First-principles data

| Formula | Symmetry | Case | Theory | Remark | Result |
|---|---|---|---|---|---|
| MgSc3N | No. 1 | neutral V_{Sc} defect (site 3 of 6), supercell of 30 atoms | DFT (r2SCAN) | - | average outward breathing displacement of the defect's nearest neighbours -0.025 Å; maximum host-atom displacement 0.283 Å |
| CoCu3Al6 | No. 156 | (11-20) surface, slab thickness = 4.1 Å | HISS | doubtful: it includes the strain energy of another functional's geometry | surface energy 1.50 J m-2 |
| Zn2HfO4 | No. 12 | Ga_{Zn} defect, substitution level 1/10 | DFT (r2SCAN) | - | ΔE_sub 1.22 eV |
| Zn3S2Se | No. 36 | (110) surface, slab thickness = 11.3 Å | Stillinger-Weber (force field) | - | surface energy 1.06 J m-2 |
| V5GaAl2 | - | (100)-oriented film, ~9 Å slab cut parallel to {110} of the tetragonal parent structure, with Zn occupying the outermost Al sites | DFT (PBEsol) | - | DOS near E_F (about ±0.2 eV) 0.878 states/eV per atom |
| MgNi4Ga3 | No. 166 | (10-10) surface, slab thickness = 5.9 Å | DFT (r2SCAN) | - | DOS near E_F (about ±0.2 eV) 0.573 states/eV per atom |
| Cs2TlVSe4 | No. 121 | (100) surface, slab thickness = 12.7 Å | hybrid DFT (HSE06) | - | calculated VBM–CBM gap 2.23 eV |
| Hf4In2BN | No. 164 | Pb_{In} defect, substitution level 1/8 | DFT (PBEsol) | - | DOS near E_F (about ±0.4 eV) 0.384 states/eV per atom |